Calculated properties

Ba2Cu3O5 in Cmmm, neutral vacancy on the O sublattice (site 3 of 3), 50-atom host supercell by DFT (r2SCAN) → electronic density of states near the Fermi level (within about 0.4 eV) 0.251 states/eV per atom
Ga4Ir2RuSr in R-3m, Co dopant on a Ru site, 1-in-4 replacement by DFT (r2SCAN) → electronic density of states near the Fermi level (within about 0.4 eV) 0.355 states/eV per atom
CPSb2Ti4 in P-3m1, neutral vacancy on the C sublattice, 32-atom host supercell by SCAN+rVV10 → electronic density of states near the Fermi level (within about 0.4 eV) 0.627 states/eV per atom
TaWIr6 in P-6m2, neutral Ir vacancy (site 1 of 2), 24-atom cell by r2SCAN+SOC → electronic density of states near the Fermi level (within about 0.4 eV) 0.458 states/eV per atom
CaCuO2 in P4/mmm, Fe dopant on a Ca site, 1-in-8 replacement by DFT (r2SCAN) → electronic density of states near the Fermi level (within about 0.4 eV) 0.218 states/eV per atom, degree of spin polarisation around E_F -9.29 %, total magnetic moment per cell 4.75 Bohr magnetons, maximum site-projected spin moment 4.007 Bohr magnetons
N4TiV2Zr in R-3m by optB86b-vdW → electronic density of states near the Fermi level (within about 0.4 eV) 0.661 states/eV per atom
Ca11Sr in P4/mmm, Ba dopant on a Ca site (site 3 of 5), 1-in-22 replacement by DFT-PBEsol → electronic density of states near the Fermi level (within about 0.4 eV) 1.230 states/eV per atom
cubic perovskite BaNbO3, Zr dopant on a Nb site, 14.3% Zr doping by DFT-PBEsol → electronic density of states near the Fermi level (within about 0.4 eV) 0.230 states/eV per atom
CaZn2 in P63/mmc by r2SCAN+SOC → electronic density of states near the Fermi level (within about 0.4 eV) 0.421 states/eV per atom
Ag2AlCu2Ti in Amm2 by LAK → electronic density of states near the Fermi level (within about 0.4 eV) 0.359 states/eV per atom
MoO12Re3 in Pmmm, vanadium dopant on a Re site (site 1 of 2), 1-in-6 replacement by DFT-PBEsol → electronic density of states near the Fermi level (within about 0.4 eV) 0.170 states/eV per atom
LaSc2NO2 in P-3m1, neutral Sc vacancy, 24-atom cell by DFT-PBEsol → electronic density of states near the Fermi level (within about 0.4 eV) 0.210 states/eV per atom
Au2BaGaGe in I-4m2, In dopant on a Ga site, 11.1% In doping by WC → electronic density of states near the Fermi level (within about 0.4 eV) 0.468 states/eV per atom
NbMoAlC in P63mc, V substituting for Mo, 1 in 8 by hybrid DFT (HSE06) → electronic density of states near the Fermi level (within about 0.4 eV) 0.335 states/eV per atom
NbPtS3Se in Pm, neutral vacancy on the Pt sublattice, 24-atom host supercell by r2SCAN+D3(BJ) → electronic density of states near the Fermi level (within about 0.4 eV) 0.104 states/eV per atom
Au3BiGa4Sr2 in P-4m2 by optB88-vdW → electronic density of states near the Fermi level (within about 0.4 eV) 0.386 states/eV per atom